Simulation summary

bare (001) surface of monoclinic HfO₂, surface O atom (bonded to Hf, and to C of the adsorbate; 0.6 Å above the adsorbate-free surface's top heavy atom) beside intact adsorbed Mo(CO)6, surface concentration Γ = 0.95 nm⁻² by r2SCAN ΔSCF on r2SCAN+rVV10 geometries (remark: its lab check passed, but had no case like this; the surface is metastable, as it has a lower form; a bond of the surface opens) → core-level O 1s binding energy (from the vacuum level of the adsorbate-free surface, calibrated to one measured line) 537.29 eV, core-level O 1s binding-energy shift (relative to the substrate's own line) 1.24 eV, initial-state part of the O 1s shift (relative to the substrate's own line) 0.81 eV, final-state (screening) part of the O 1s shift (relative to the substrate's own line) 0.43 eV